Calculations on Tl3Ce2BiSe6 [C2/m] with r2SCAN+rVV10 yield a 6s-projected electron count per Bi site in the occupied bands of 2.0, an occupied Bi 6s band centre relative to the VBM of -11.14 eV, a 6p-projected electron count per Bi site in the occupied bands of 2.2, a 4p-projected electron count per Se site in the occupied bands of 4.6 and an occupied Se 4p band centre relative to the VBM of -2.80 eV.
With r2SCAN meta-GGA, we obtain for As3 P1 S4 Sc8 [No. 166] a 3p-projected electron count per P site in the occupied bands of 4.1, a band center ε_3p − EF of occupied P states of -3.59 eV, a 3p-projected electron count per S site in the occupied bands of 4.8 and a band center ε_3p − EF of occupied S states of -5.34 eV.
With r2SCAN+U, we obtain for Cs2KWF6 [R-3m] a 5p-projected electron count per Cs site in the occupied bands of 6.0, an occupied Cs 5p band centre relative to the VBM of -8.69 eV, a 3p-projected electron count per K site in the occupied bands of 6.0, an occupied K 3p band centre relative to the VBM of -13.19 eV, a 5d-projected electron count per W site in the occupied bands of 3.8 and an occupied W 5d band centre relative to the VBM of -2.70 eV.
With r2SCAN+U, we obtain for Ca2LaTi2O7 [I4/mmm] a 5d-projected electron count per La site in the occupied bands of 1.1, a band center ε_5d − EF of occupied La states of -6.31 eV, a 4f-projected electron count per La site in the occupied bands of 0.2, a band center ε_4f − EF of occupied La states of -4.97 eV, a 3d-projected electron count per Ti site in the occupied bands of 2.1 and a band center ε_3d − EF of occupied Ti states of -5.71 eV.
Calculations on Cs2 I6 Li1 Np1 [No. 166] with r2SCAN+U yield a 5p-projected electron count per Cs site in the occupied bands of 6.0, an occupied Cs 5p band centre relative to the VBM of -8.17 eV, a 6d-projected electron count per Np site in the occupied bands of 1.9, a 5f-projected electron count per Np site in the occupied bands of 4.2, an occupied Np 5f band centre relative to the VBM of -0.51 eV and a 5p-projected electron count per I site in the occupied bands of 5.5.
With r2SCAN+rVV10, we obtain for Rb3InBi2 [Ibam] a 4p-projected electron count per Rb site in the occupied bands of 6.0, an occupied Rb 4p band centre relative to the VBM of -12.20 eV, a 5s-projected electron count per In site in the occupied bands of 1.2, an occupied In 5s band centre relative to the VBM of -4.90 eV, a 5p-projected electron count per In site in the occupied bands of 1.9 and a 6s-projected electron count per Bi site in the occupied bands of 1.7.
Calculations on Fe6 Hf5 Ta1 [No. 65] with r2SCAN meta-GGA yield a 5d-projected electron count per Hf site in the occupied bands of 3.2, a band center ε_5d − EF of occupied Hf states of -2.44 eV, a 5d-projected electron count per Ta site in the occupied bands of 4.0, a band center ε_5d − EF of occupied Ta states of -2.62 eV, a 3d-projected electron count per Fe site in the occupied bands of 6.9 and a band center ε_3d − EF of occupied Fe states of -1.73 eV.
With r2SCAN meta-GGA, we obtain for Hf1 O6 Ti2 [No. 12] a 5d-projected electron count per Hf site in the occupied bands of 1.5, an occupied Hf 5d band centre relative to the VBM of -3.09 eV, a 3d-projected electron count per Ti site in the occupied bands of 1.9, an occupied Ti 3d band centre relative to the VBM of -3.09 eV, a 2p-projected electron count per O site in the occupied bands of 4.9 and an occupied O 2p band centre relative to the VBM of -2.17 eV.
Calculations on As3 Ga1 La2 Rh4 [No. 115] with r2SCAN meta-GGA yield a 5d-projected electron count per La site in the occupied bands of 2.1, a band center ε_5d − EF of occupied La states of -2.78 eV, a 4f-projected electron count per La site in the occupied bands of 0.2, a band center ε_4f − EF of occupied La states of -2.00 eV, a 4d-projected electron count per Rh site in the occupied bands of 8.3 and a band center ε_4d − EF of occupied Rh states of -2.83 eV.
Calculations on Ge1 Sc2 Te1 [No. 166] with r2SCAN meta-GGA yield a 3d-projected electron count per Sc site in the occupied bands of 1.8, a band center ε_3d − EF of occupied Sc states of -2.09 eV, a 4s-projected electron count per Ge site in the occupied bands of 1.5, a band center ε_4s − EF of occupied Ge states of -8.13 eV, a 4p-projected electron count per Ge site in the occupied bands of 3.4 and a band center ε_4p − EF of occupied Ge states of -1.68 eV.
Calculations on Hf1 Sc2 Y1 [No. 12] with r2SCAN meta-GGA yield a 4d-projected electron count per Y site in the occupied bands of 2.2, a band center ε_4d − EF of occupied Y states of -1.04 eV, a 3d-projected electron count per Sc site in the occupied bands of 1.7, a band center ε_3d − EF of occupied Sc states of -0.97 eV, a 5d-projected electron count per Hf site in the occupied bands of 3.2 and a band center ε_5d − EF of occupied Hf states of -1.22 eV.
Calculations on Al18 Cr2 Mg3 [No. 227] with r2SCAN meta-GGA yield a 3d-projected electron count per Cr site in the occupied bands of 5.6, a band center ε_3d − EF of occupied Cr states of -2.11 eV, a 3p-projected electron count per Al site in the occupied bands of 2.3 and a band center ε_3p − EF of occupied Al states of -4.25 eV.
With r2SCAN+rVV10, we obtain for Cs2 Pa1 S6 U1 [No. 225] a 5p-projected electron count per Cs site in the occupied bands of 6.0, an occupied Cs 5p band centre relative to the VBM of -7.25 eV, a 6d-projected electron count per Pa site in the occupied bands of 2.8, a 5f-projected electron count per Pa site in the occupied bands of 1.7, an occupied Pa 5f band centre relative to the VBM of -1.55 eV and a 6d-projected electron count per U site in the occupied bands of 2.7.
Calculations on Cr1 Hf1 O6 Ta1 [No. 102] with r2SCAN+U yield a 3d-projected electron count per Cr site in the occupied bands of 4.0, an occupied Cr 3d band centre relative to the VBM of -2.06 eV, a 5d-projected electron count per Hf site in the occupied bands of 1.6, an occupied Hf 5d band centre relative to the VBM of -4.07 eV, a 5d-projected electron count per Ta site in the occupied bands of 2.3 and an occupied Ta 5d band centre relative to the VBM of -4.51 eV.
With r2SCAN+rVV10, we obtain for C15H9F9Sn [P-1] a 1s-projected electron count per H site in the occupied bands of 0.8, an occupied H 1s band centre relative to the VBM of -5.73 eV, a 2p-projected electron count per F site in the occupied bands of 5.2 and an occupied F 2p band centre relative to the VBM of -6.05 eV.
Calculations on Ga1 Mg2 Rh1 Sr1 [No. 123] with r2SCAN meta-GGA yield a 4d-projected electron count per Rh site in the occupied bands of 8.8, a band center ε_4d − EF of occupied Rh states of -2.75 eV, a 4s-projected electron count per Ga site in the occupied bands of 1.5, a band center ε_4s − EF of occupied Ga states of -6.23 eV, a 4p-projected electron count per Ga site in the occupied bands of 2.9 and a band center ε_4p − EF of occupied Ga states of -2.19 eV.
With r2SCAN meta-GGA, we obtain for NaBaNdGe3O9 [P212121] a 4p-projected electron count per Ge site in the occupied bands of 1.0, an occupied Ge 4p band centre relative to the VBM of -3.46 eV, a 2p-projected electron count per O site in the occupied bands of 5.0 and an occupied O 2p band centre relative to the VBM of -1.70 eV.
With r2SCAN meta-GGA, we obtain for Ag1 Ge1 Hf1 [No. 139] a 4p-projected electron count per Ge site in the occupied bands of 3.2 and a band center ε_4p − EF of occupied Ge states of -3.27 eV.
Calculations on B1 Cr1 Ti1 [No. 12] with r2SCAN meta-GGA yield a 3d-projected electron count per Ti site in the occupied bands of 2.8, a band center ε_3d − EF of occupied Ti states of -1.69 eV, a 3d-projected electron count per Cr site in the occupied bands of 5.1, a band center ε_3d − EF of occupied Cr states of -1.81 eV, a 2p-projected electron count per B site in the occupied bands of 2.7 and a band center ε_2p − EF of occupied B states of -3.26 eV.
Calculations on Li4 Pd1 Rh1 Tl2 [No. 115] with r2SCAN meta-GGA yield a 4d-projected electron count per Rh site in the occupied bands of 8.6, a band center ε_4d − EF of occupied Rh states of -1.84 eV, a 4d-projected electron count per Pd site in the occupied bands of 9.5, a band center ε_4d − EF of occupied Pd states of -2.85 eV, a 6s-projected electron count per Tl site in the occupied bands of 1.4 and a band center ε_6s − EF of occupied Tl states of -7.21 eV.
Calculations on Al1 Cu2 Pd1 Sc4 [No. 166] with r2SCAN meta-GGA yield a 3p-projected electron count per Al site in the occupied bands of 2.8 and a band center ε_3p − EF of occupied Al states of -2.28 eV.
Calculations on Au2 Ga2 In1 [No. 11] with r2SCAN meta-GGA yield a 4s-projected electron count per Ga site in the occupied bands of 1.3, a band center ε_4s − EF of occupied Ga states of -6.24 eV, a 4p-projected electron count per Ga site in the occupied bands of 2.1 and a band center ε_4p − EF of occupied Ga states of -3.89 eV.
Calculations on RbLiSiAs2 [C2/m] with r2SCAN+rVV10 yield a 4p-projected electron count per Rb site in the occupied bands of 6.0, an occupied Rb 4p band centre relative to the VBM of -12.36 eV, a 3p-projected electron count per Si site in the occupied bands of 2.5, a 4s-projected electron count per As site in the occupied bands of 1.6, an occupied As 4s band centre relative to the VBM of -10.83 eV and a 4p-projected electron count per As site in the occupied bands of 4.1.
With r2SCAN+rVV10, we obtain for Mn2 Te8 V3 [No. 12] a 5p-projected electron count per Te site in the occupied bands of 4.5 and a band center ε_5p − EF of occupied Te states of -2.80 eV.